{"compound": "tetragonal Ni3P(110)/zircon-type HfSiO4(100)", "method": "r2SCAN+rVV10 with HSE06 band edges", "remark": "this method failed a lab check: a barrier's change between two metals on one substrate", "n-type Schottky barrier height [eV]": 2.90, "p-type Schottky barrier height [eV]": 4.39}
{"compound": "HfPt3 on top of AlGaN2(0001)", "method": "r2SCAN with HSE06 band edges", "remark": "this method failed its lab check", "n-type Schottky barrier height [eV]": 1.58, "p-type Schottky barrier height [eV]": 2.60}
{"compound": "HfZn2 on top of 3C-SiC(001)", "method": "r2SCAN with HSE06 band edges", "remark": "this method failed its lab check", "n-type Schottky barrier height [eV]": 0.48, "p-type Schottky barrier height [eV]": 1.74}
{"compound": "Sn on top of Ge(110)", "method": "r2SCAN with HSE06 band edges", "n-type Schottky barrier height [eV]": 0.64, "p-type Schottky barrier height [eV]": 0.01}